Computed values

compound & symmetry & system & functional & remark & result \\
\hline
monoclinic HfO$_{2}$ & - & (N$_\text{O}$–N$_\text{O}$) defect complex, first O site 3-coordinate by Hf, mean 2.08 Å, second O site 3-coordinate by Hf, mean 2.08 Å, spin-only moments 1 μB (charge +3) and 2 μB (charge +2), charge +3 in a higher-lying local minimum & HISS & it has rearranged away from the named sites; the spin is unsure; the host also self-traps holes; such values missed their lab check & PL band width W(0 K) for hole capture by the +2 state 0.58 eV \\
hexagonal La$_{2}$O$_{3}$ & P$\bar{3}$m1, no. 164 & point defect Cr$_\text{La}$, spin state with total moment 1 μB for defect charge +2 and 2 μB for defect charge +1 & r2SCAN & such values missed their lab check & spectral width of the emission at T = 0 K (e⁻ capture, initial q = +2) 0.50 eV \\
4H-SiC & P63mc & Sc on Si's site next to interstitial C, on the quasi-cubic site of Si, net spin 1 μB at charge 0 and 0 μB at charge -1, in a metastable form at charge -1 & HISS & such values missed their lab check & spectral width of the emission at T = 0 K (e⁻ capture, initial q = 0) 0.48 eV; PL band width W(0 K) for hole capture by the -1 state 0.50 eV \\
α-Al$_{2}$O$_{3}$ & - & (Vac$_\text{O}$–La$_\text{Al}$) defect complex, spin-polarized, total moment 0 μB at charge state +2 and 1 μB at charge state +1, not the lowest-energy structure but a metastable one at charge state +2 & HSE06 & such values missed their lab check & spectral width of the emission at T = 0 K (e⁻ capture, initial q = +2) 0.68 eV; PL band width W(0 K) for hole capture by the +1 state 0.68 eV \\
cubic Y2O3 & Ia-3 & Hf on Y's site, on the Y site with 6 O neighbours at a mean 2.28 Å, net spin 0 μB at charge +1 and 1 μB at charge 0, in a metastable form at charge +1 & HSE06 & the host also self-traps holes; such values missed their lab check & PL band width W(0 K) for hole capture by the 0 state 0.56 eV \\
α-GaN & - & (F$_\text{N}$–Be$_\text{Ga}$) defect complex, spin state with total moment 1 μB for defect charge 0 and 0 μB for defect charge -1 & DD-r2SCAN & one charge is never the lowest (negative U); such values missed their lab check & PL band width W(0 K) for hole capture by the -1 state 0.47 eV \\
monoclinic ZrO2 & P21/c & C on O's site, on the O site with 3 Zr neighbours at a mean 2.09 Å, net spin 2 μB at charge +2 and 1 μB at charge +1, in a metastable form at charge +1 & DD-r2SCAN & one charge is never the lowest (negative U); the spin is unsure; the host also self-traps holes; such values missed their lab check & PL band width W(0 K) for hole capture by the +1 state 0.56 eV \\
cubic InP & F$\bar{4}$3m, no. 216 & point defect Pt$_\text{In}$, spin state with total moment 3 μB for defect charge 0 and 2 μB for defect charge -1 & HSE06 & the spin is unsure; such values missed their lab check & spectral width of the emission at T = 0 K (e⁻ capture, initial q = 0) 0.11 eV; PL band width W(0 K) for hole capture by the -1 state 0.14 eV \\
diamond (C) & - & point defect Y$_\text{C}$, spin state with total moment 0 μB for defect charge +1 and 1 μB for defect charge 0 & HSE06 & the spin is unsure; may be a broken-symmetry spin state; such values missed their lab check & spectral width of the emission at T = 0 K (e⁻ capture, initial q = +1) 0.19 eV; PL band width W(0 K) for hole capture by the 0 state 0.20 eV \\
rutile GeO$_{2}$ & P4$_{2}$/mnm, no. 136 & point defect Ru$_\text{Ge}$, spin state with total moment 3 μB for defect charge +1 and 2 μB for defect charge 0 & HISS & such values missed their lab check & spectral width of the emission at T = 0 K (e⁻ capture, initial q = +1) 0.57 eV \\
zinc-blende GaP & F-43m & vacancy of P, net spin 0 μB at charge -1 and 1 μB at charge -2 & r2SCAN & one charge is never the lowest (negative U); such values missed their lab check & PL band width W(0 K) for hole capture by the -2 state 0.18 eV \\
BN & F-43m & N on B's site, net spin 1 μB at charge -1 and 0 μB at charge -2, in a metastable form at charge -1 & r2SCAN & such values missed their lab check & PL band width W(0 K) for hole capture by the -2 state 0.53 eV \\
α-quartz SiO$_{2}$ & - & (Na$_\text{i}$–Ge$_\text{Si}$) defect complex, spin-polarized, total moment 1 μB at charge state 0 and 0 μB at charge state -1, not the lowest-energy structure but a metastable one at charge state 0 & r2SCAN & it has rearranged away from the named sites; one charge is never the lowest (negative U); such values missed their lab check & spectral width of the emission at T = 0 K (e⁻ capture, initial q = 0) 0.64 eV; PL band width W(0 K) for hole capture by the -1 state 0.60 eV \\
tetragonal SrTiO$_{3}$ & I4/mcm, no. 140 & point defect Os$_\text{Ti}$, spin state with total moment 2 μB for defect charge +2 and 3 μB for defect charge +1 & HISS & depends on the cell's size; may include a distortion of the host itself; such values missed their lab check & spectral width of the emission at T = 0 K (e⁻ capture, initial q = +2) 0.60 eV \\
cubic BAs & - & point defect H$_\text{i}$, spin-polarized, total moment 1 μB at charge state 0 and 0 μB at charge state -1, not the lowest-energy structure but a metastable one at charge state 0 & HISS & such values missed their lab check & spectral width of the emission at T = 0 K (e⁻ capture, initial q = 0) 0.34 eV; PL band width W(0 K) for hole capture by the -1 state 0.13 eV \\
zircon-type HfSiO$_{4}$ & - & point defect Sb$_\text{Hf}$, spin state with total moment 0 μB for defect charge +1 and 1 μB for defect charge 0 & r2SCAN & one charge is never the lowest (negative U); such values missed their lab check & spectral width of the emission at T = 0 K (e⁻ capture, initial q = +1) 0.69 eV; PL band width W(0 K) for hole capture by the 0 state 0.61 eV \\